Q: What does HSE06 give for a neutral Zr vacancy (3-fold site) in Zr3InN2 [P63/mmc, no. 194] (simulation box of 36 atoms)?
A: The density of states within about 0.4 eV of the Fermi energy is 0.323 states/eV per atom.

Task: estimate the PBEsol result for a neutral Rh-on-Zn antisite in Rh4CuZnGa2 [P4/mmm] (32-atom cell).
Answer: density of states within about 0.4 eV of the Fermi energy 0.753 states/eV per atom

Task: estimate the HSE06 result for BaYCuNiO5 [P4mm, no. 99].
Answer: density of states within about 0.4 eV of the Fermi energy 0.301 states/eV per atom

Q: What does PBEsol give for Rh5In7 [I4mm, no. 107]?
A: The density of states within about 0.4 eV of the Fermi energy is 0.593 states/eV per atom.

Task: estimate the HSE06 result for Sb replacing Zr (6-fold site) in hexagonal zirconium(II) oxide (dopant: Sb, 5.56%).
Answer: density of states within about 0.4 eV of the Fermi energy 0.081 states/eV per atom

Q: What does HISS give for Fe replacing Ru (next to 6 Sc and 2 Sn) in Sc2Ru3Sn [P-3m1, no. 164] (1/18 substitution)?
A: The density of states within about 0.4 eV of the Fermi energy is 0.358 states/eV per atom, the DOS spin polarization near EF is -2.31 %, the total magnetic moment per cell is 2.417 Bohr magnetons and the maximum local spin moment is 3.229 Bohr magnetons.

Task: estimate the HSE06 result for Sn replacing Mg in Mg3La4 [Cmmm, no. 65] (1/12 substitution).
Answer: density of states within about 0.4 eV of the Fermi energy 1.092 states/eV per atom

Q: What does r2SCAN-L give for Mg replacing Zn (site 3 of 3) in Sc4AuZn3 [P4/mmm, no. 123] (1/12 substitution)?
A: The density of states within about 0.4 eV of the Fermi energy is 0.781 states/eV per atom.